Calculated properties

PET-MAD-S 1.6 (machine-learned potential) run on GaAlAsSb (P3m1), +1.2% uniaxial strain along [1-100] (remark: without LO-TO splitting) finished: highest Γ-point phonon frequency = 354 cm^-1
DFT-PBEsol run on ordered Sc0.5In0.5N (R-3m) (remark: without LO-TO splitting) finished: highest Γ-point phonon frequency = 575 cm^-1